Computed values

Task: estimate the r²SCAN+D3(BJ) result for a neutral Ti-on-Al antisite in Ti2Al (P-62m) (36-atom cell).
Answer: D(E) averaged from about 0.4 eV below to about 0.4 eV above EF 0.721 states/eV per atom

Q: What does PBEsol give for CrSnO2 (R-3m)?
A: The D(E) averaged from about 0.4 eV below to about 0.4 eV above EF is 0.178 states/eV per atom, the spin polarization around the Fermi energy is 29.74 % and the highest spin magnetic moment among all atomic sites is 2.554 μ_B.

Task: estimate the HSE06 result for Nb3VN4 (P3m1).
Answer: D(E) averaged from about 0.4 eV below to about 0.4 eV above EF 0.273 states/eV per atom

Task: estimate the BEEF-vdW result for Ge on the Al site (site 4 of 6) in RhCo2Ni3Al6 (P4mm) (substitution level 1/24).
Answer: D(E) averaged from about 0.4 eV below to about 0.4 eV above EF 0.436 states/eV per atom, spin polarization around the Fermi energy 6.59 % and highest spin magnetic moment among all atomic sites 0.275 μ_B

Task: estimate the HSE06 result for Ir on the Co site (site 2 of 8) in Co4Pd3 (P3m1) (with 12.5% iridium).
Answer: D(E) averaged from about 0.4 eV below to about 0.4 eV above EF 0.458 states/eV per atom, spin polarization around the Fermi energy -46.89 %, total magnetization of the cell 16.95 μ_B and highest spin magnetic moment among all atomic sites 2.339 μ_B

Task: estimate the LDA result for NbMo3S4Se4 (P-6m2).
Answer: D(E) averaged from about 0.4 eV below to about 0.4 eV above EF 0.230 states/eV per atom

Q: What does HSE12 give for Nb4O5 (P42/nmc)?
A: The D(E) averaged from about 0.4 eV below to about 0.4 eV above EF is 0.134 states/eV per atom.

Q: What does r2SCAN give for Mg8Pd2Sn3 (Cmmm)?
A: The D(E) averaged from about 0.4 eV below to about 0.4 eV above EF is 0.302 states/eV per atom.

Q: What does rMS-RPBEl give for Cd on the Sb site in Sr2Pd4P3Sb (P-4m2) (substitution level 1/4)?
A: The D(E) averaged from about 0.4 eV below to about 0.4 eV above EF is 0.492 states/eV per atom.

Q: What does HSE06 give for the neutral N vacancy (next to 2 Hf and 4 Ti) in ordered Hf0.75Ti0.25N (P4/mmm) (32-atom host supercell)?
A: The D(E) averaged from about 0.4 eV below to about 0.4 eV above EF is 0.279 states/eV per atom.

Task: estimate the r2SCAN result for Ge on the Si site in LaRh6Si3Sb (P-6m2) (substitution level 1/9).
Answer: D(E) averaged from about 0.4 eV below to about 0.4 eV above EF 0.396 states/eV per atom

Q: What does HSE12 give for MgSc2Hf (R-3m)?
A: The D(E) averaged from about 0.4 eV below to about 0.4 eV above EF is 0.738 states/eV per atom.

Task: estimate the r²SCAN+SOC result for La on the Lu site in LuCuSi (P63/mmc) (substitution level 1/8).
Answer: D(E) averaged from about 0.4 eV below to about 0.4 eV above EF 0.348 states/eV per atom

Task: estimate the r²SCAN+rVV10 result for a neutral Ni vacancy (next to 8 Al) in IrNi3CuAl5 (P4mm) (40-atom cell).
Answer: D(E) averaged from about 0.4 eV below to about 0.4 eV above EF 0.304 states/eV per atom

Task: estimate the r2SCAN result for Ba2Pd4AuSn3 (P-4m2).
Answer: D(E) averaged from about 0.4 eV below to about 0.4 eV above EF 0.510 states/eV per atom

Q: What does HSE06 give for neutral interstitial Bi in Y6CuBi2 (P31m) (27-atom host supercell)?
A: The D(E) averaged from about 0.4 eV below to about 0.4 eV above EF is 0.654 states/eV per atom, the spin polarization around the Fermi energy is -14.39 %, the total magnetization of the cell is 11.03 μ_B and the highest spin magnetic moment among all atomic sites is 0.418 μ_B.